Computed values

* corundum-type V2O3 [R-3c]: DFT-PBEsol total magnetic moment per atom 0.4 μB/atom
* tetragonal YMn2Si2 (yttrium manganese silicide) [I4/mmm], keeping the ScMn2Si2 lattice: DFT-HSE06 total magnetic moment per atom 1.5 μB/atom
* CrIr3 [Pm-3m]: SCAN total magnetic moment per atom 0.4 μB/atom
* orthorhombic ZrCo$_{2}$In [Immm]: DFT-r2SCAN total magnetic moment per atom 0.3 μB/atom